Q: What does HSE give for Al on Hf's site in HfO2 in Pca21?
A: The nearest-neighbor Al-O distance (charge state +1) is 1.82 Å, the displacement of Al from the lattice site in charge state +1 is 0.44 Å, the nearest-neighbor Al-O distance (charge state -1) is 1.90 Å and the displacement of Al from the lattice site in charge state -1 is 0.26 Å.

Q: What does r²SCAN give for an aluminum-on-zirconium substitution in ordered Hf$_{0.5}$Zr$_{0.5}$O$_2$ in P$\bar{1}$ (alloy with an ordered atomic arrangement)?
A: The nearest-neighbor Al-O distance (charge state +1) is 1.82 Å, the displacement of Al from the lattice site in charge state +1 is 0.47 Å, the nearest-neighbor Al-O distance (charge state 0) is 1.86 Å and the displacement of Al from the lattice site in charge state 0 is 0.36 Å.

Q: What does DD-RSH-CAM give for the aluminum interstitial in rhombohedral LiNbO$_3$ in R3c (remark: the guest may have taken a host atom's site)?
A: The nearest-neighbor Al-O distance (charge state +3) is 1.91 Å, the nearest-neighbor Al-O distance (charge state +2) is 1.91 Å and the nearest-neighbor Al-O distance (charge state +1) is 1.81 Å.